First-principles data

When gaseous SnHI2 (name: hydridodiiodotin) is calculated with G0W0@ωB97X-D3(BJ)//ωB97X-D3(BJ) (remark: not checked against measurements), the binding energy of occupied level 7, counted from the highest, with levels of like energy grouped is 11.7 eV, the binding energy of occupied level 8, counted from the highest, with levels of like energy grouped is 12.3 eV, the binding energy of occupied level 9, counted from the highest, with levels of like energy grouped is 15.7 eV, the binding energy of occupied level 10, counted from the highest, with levels of like energy grouped is 16.3 eV, the binding energy of occupied level 11, counted from the highest, with levels of like energy grouped is 21.0 eV and the binding energy of occupied level 12, counted from the highest, with levels of like energy grouped is 21.5 eV. We ran PBEsol ΔSCF on r2SCAN+rVV10 geometries on a Ga atom (in a molecule with no bond to the surface; bonded to 3 C) of intact adsorbed GaEt3 on bare Rh(111) surface (coverage 1.01 per nm²) (remark: its lab check passed, but had no case like this; its calibration, in a metal, may not carry over; at best metastable, as a reacted form is lower; a charge-transfer final state, so the main line may lie higher) and found that its E_B(Ga 2p3/2) (E_F = 0, calibrated to one experimental line) is 1116.92 eV. When Sn silicate Sn-O scission by HF with H3O⁺ (aqueous, cluster model Sn(OH)3-OSi(OH)3) (3 further explicit waters, etchant at 1 mol/L, its parts already together, a path on which the metal first binds the new group) is calculated with r2SCAN-D4/SMD//B3LYP-D4 (remark: this method missed its lab check; includes the metal's uptake of water; the metal may hold too few waters; forms with a further bridge, which can be much lower, were left out), the Gibbs free energy of TS3 (Sn-O bond cleavage) relative to the separated reactants at 25 °C is -32.6 kJ/mol. When Tc_Al in 2H-aluminium nitride (charge +1, spin 1/2, about Cs symmetry, nucleus: Al with 4 N at 1.87 to 1.91 Å, 3.16 Å from the atom with the most spin, mean of 2 alike) is calculated with PBEsol on HSE06 geometries, the quadrupole coupling constant C_Q(²⁷Al) is 3.93 MHz and the N↑ − N↓ in the atom's Voronoi cell is 0.007 electrons. When an As vacancy with added 2 H near the interface of Al2O3 on cation-terminated In0.5Ga0.5As(001) (2.0 Å into the In0.5Ga0.5As from interface 1, the upper cation-terminated (001) face of In0.5Ga0.5As against Al2O3) is calculated with TASK (remark: one site in one model; includes a wider rearrangement of the stack; the same calculation in HSE06 missed its lab check), the +1/-1 CTL relative to the In0.5Ga0.5As VBM is 0.49 eV. When cubic In2O3 (space group Ia-3) in which Ce replaces 3.12% of the In atoms (9.5×10²⁰ cm⁻³) (periodic array of neutral dopants, site beside 6 O, at the undoped r2SCAN lattice, site symmetry 2, no spin-orbit coupling) is calculated with LAK on r2SCAN geometries (remark: not checked against measurements; another form is close in energy, and other methods may prefer it; dopant states pin the Fermi level, so the carrier count is an estimate), the band velocity relative to the undoped band's (corrected for the array's band folding, conduction band, at the level that 0.5 electrons per dopant would reach) is 0.96, the spectral weight kept by the unfolded band (conduction band, at the level that 0.5 electrons per dopant would reach) is 89 %, the share of the band on Ce (conduction band, at the level that 0.5 electrons per dopant would reach) is 4.2 % and the share of the band on the replaced atom before doping (conduction band, at the level that 0.5 electrons per dopant would reach) is 1.8 %. When an O atom (neighbours In at 2.10 Å (which has 6 O), In at 2.15 Å (6 O), In at 2.18 Å (5 O), In at 2.45 Å (6 O); 2.57 Å from the defect) at interstitial H (charge -1; as H on metal; nearest metals In at 1.9 Å, In at 2.0 Å, In at 2.8 Å, In at 3.3 Å and In at 3.6 Å) in In2O3 in the amorphous phase is calculated with LAK on r2SCAN geometries (remark: such values missed their lab check; a learned potential made the glass; usually not the lowest form at this charge), the ¹⁷O quadrupolar coupling constant C_Q is 3.05 MHz and the quadrupole asymmetry parameter η is 0.68. We ran rev-vdW-DF2 on the bond-breaking step RuCl2(CO)3* → RuCl(CO)3* + chlorine adatom on ruthenium (0001) with a preadsorbed CH3 density of 3.9 nm⁻² (1.02 nm² cell) and found that its length of the breaking Ru-Cl bond in the transition state is 3.31 angstrom, its magnitude of the imaginary vibrational wavenumber at the saddle point, slab kept rigid is 29 cm^-1, its net atomic Bader charges summed over the adsorbate in the transition state is -1.30 e and its zero-point vibrational energy correction to the forward reaction barrier is -0.01 eV. When an In atom (with a share of the trapped electrons; neighbours O at 2.20, 2.23, 2.25 and 2.28 Å; nearest metal Zn at 2.56 Å; 2.7 Å from the defect) at interstitial H (charge -1; as a hydroxyl; nearest metals Zn at 2.5 Å, Zn at 2.7 Å, In at 2.7 Å, In at 3.0 Å and In at 3.0 Å) in amorphous indium-zinc oxide (2:1 In:Zn) is calculated with r2SCAN meta-GGA (remark: not checked against measurements; a learned potential made the glass; the structure isn't a minimum in HSE06; it may ionize in a larger cell; metals trap two of the electrons, and in HSE06 such forms are almost never as stable as charge +1; includes a lasting rearrangement of the glass; without the cell's charged background, about 0.2 eV higher per unit of positive charge; with the core hole its sign may differ), the initial-state ΔBE(In 1s) vs. the In mean in the defect-free film is 0.14 eV and the initial-state In 1s core-level binding energy shift relative to the same atom in the defect-free structure is -0.17 eV. When Al_Ge in hexagonal germanium oxide (charge +1, spin 1, about C2 symmetry, nucleus: Ge with 4 O at 1.72 to 1.75 Å, 3.76 Å from the atom with the most spin, mean of 2 alike) is calculated with DD-PBE0 on HSE06 geometries (remark: the isotropic part lacks core polarization), the ⁷³Ge Fermi contact hyperfine interaction is 0.68 MHz and the anisotropic ⁷³Ge hyperfine coupling constant b (A∥ = a + 2b) is -0.06 MHz. When Sr on Zr's site next to Ta on Zr's site in monoclinic ZrO2 (P21/c) (charge 0, spin 1/2, about C1 symmetry, nucleus: Sr with 7 O at 2.33 to 2.47 Å, part of the defect, 2.38 Å from the atom with the most spin) is calculated with HSE06 hybrid DFT (remark: this charge is never the stable one; the isotropic part lacks core polarization), the strontium-87 hyperfine tensor eigenvalue closest to zero is -11.1 MHz, the principal HFCC A(⁸⁷Sr), intermediate in magnitude is -11.1 MHz and the strontium-87 hyperfine tensor eigenvalue with the largest absolute value is -26.4 MHz. When Al(CH3)3* → Al(CH3)2* + CH3* over IrAl(110) terminated by Al and Ir, PF3 precoverage 2.9 nm⁻² (1.02 nm² cell) is calculated with harmonic transition-state theory on optB88-vdW//rev-vdW-DF2 (remark: the same calculation in rev-vdW-DF2 missed its lab check on clean surfaces' barriers; a bond is so stretched that an adsorbate may be little more than its pieces; no saddle, as the path falls straight to the products), the log10 of the site-normalized backward rate constant in s⁻¹ at unit coverages, 300 °C is 6.6.